Simulation summary

a single Mo adatom on Mo(110) with Si preadsorbed at 14.3 × 10¹⁴ atoms/cm² (lateral cell area: 1.12 nm²) was studied in rev-vdW-DF2 (remark: the surface itself rearranges), where its d_min(Mo–Si), adsorbate Mo to surface Si equals 2.45 Å and its nearest-neighbor distance from adsorbate Mo to surface Mo equals 2.52 Å.
Within LC-ωPBE-D3(BJ)/SMD//B3LYP-D4 with no outer waters, the aqueous conversion of [Cd(H2O2)(OH)2(H2O)2] (distorted square pyramidal, singlet, ligand bound by 1 OH, protonated at O and coordinated O) to [Cd(HO2)(OH)(H2O)2] (tetrahedral, singlet, ligand bound by 1 O, protonated at O) (balanced by liquid water; ligand, in any protonation state: peroxide) (remark: not checked against measurements) is found to have a ΔG° at 25 °C of 2.9 kJ/mol.
Within r²SCAN + spin-orbit coupling + Boltzmann transport with a constant mean free path, GaPdHf in P6̄2c (crystal structure from r2SCAN) (remark: the same calculation in r2SCAN missed its lab check; so anisotropic that a polycrystal's value can lie far from the mean) is found to have an effective carrier density derived from the magnitude of the averaged Hall coefficient at 295 K of 0.894 ×10²² cm⁻³ and a Hall mobility μ_H at 295 K per nanometer of mean free path of 1.70 cm² V⁻¹ s⁻¹.
the aqueous cleavage of the Si-N bond of Si(NHSiH3)(NH2)2-NHSiH3 (a cluster model of silicon nitride) by F⁻ (3 further explicit waters, etchant at 1 mol/L, associative path) was studied in r²SCAN-D4/SMD//B3LYP-D4 (remark: this method missed its lab check; in ωB97M-V/SMD it lies below a neighboring minimum, so is no barrier from that side), where its Gibbs free energy of the second transition state (H transfer) relative to the separated reactants at 25 °C equals 54.1 kJ/mol.
Within LAK on r²SCAN geometries, a Zn atom (bonded to 4 O; 3.50 Å from the defect) at an O vacancy (charge +2; the missing O was bonded to 3 In and 1 Zn; nearest metals In at 2.1 Å, Zn at 2.2 Å, In at 2.4 Å, In at 2.9 Å and Ga at 3.0 Å) in amorphous InGaZnO₄ (remark: such values missed their lab check; a learned potential made the glass) is found to have a ⁶⁷Zn NQCC (C_Q) of 12.4 MHz.
Within rev-vdW-DF2, SF₄ on the 0.25 ML fcc-O (2×2) precovered Ir(111) surface (undissociated, 0.98 molecules/nm²) (remark: at best metastable, as a reacted form is lower in r2SCAN+rVV10) is found to have a d_min(S_ads-Ir_surf) of 2.29 Å.
Within RPBE, Si replacing Mo at the coincidence heterointerface of the tetragonal polymorph of MoSi₂, (110) face, and the N-terminated (111) face of TiN (antisite coverage of 1 per 0.71 nm², lattice matching 4:9 (surface cells), θ = 0.1°, ε(TiN) = 0.9%, 0.6%) (remark: not checked against measurements; an idealized interface, with no sites tried inside the TiN; the antisite atom relaxes over 1 Å off that site) is found to have a segregation energy at the most stable site, relative to a substitutional site in bulk MoSi₂ (negative = favorable segregation) of -5.11 eV.
Within r²SCAN+rVV10, ZrO₂ + 3.12 at.% Sr (cation basis), orthorhombic Pbca, antipolar, with 1.56% of O sites empty to balance the dopant charge (Zr₃₁SrO₆₃ SQS supercell, one configuration, matched to the polar phase's (111) plane at +1% biaxial strain, own lowest-energy orientation) is found to have an average effective coordination number of Sr of 6.5, an average first-shell bond length of Sr of 2.475 Å, an average effective coordination number of Zr of 6.7, an average first-shell bond length of Zr of 2.152 Å, an average effective coordination number of O of 3.4 and an average first-shell bond length of O of 2.153 Å.